When tetragonal BeGa2SiN4 (I-4) is calculated with r²SCAN, the shear modulus is 145 GPa and the Young's modulus is 354 GPa.

We ran first-order quasi-harmonic phonons in HSE06 (with r2SCAN's k-mesh correction) on Ca2MgMoO6 (P21/c) and found that its volume at 300 K with vibrations by HSE06 is 11.63 Å³ per atom and its share of the positive part of the expansion at 300 K that modes with a negative Grüneisen parameter cancel, by HSE06 is 0.00 %.

When tetragonal HfPd4PtPb2 (I4/mmm) is calculated with r²SCAN, the density is 12.44 g/cm³, the energy above competing phases is 78 meV/atom, the cohesive energy is 4.82 eV/atom and the states at Fermi level is 0.32 per eV per atom.

When cubic La7Tl (Fm-3m) is calculated with r²SCAN, the bulk modulus is 29 GPa.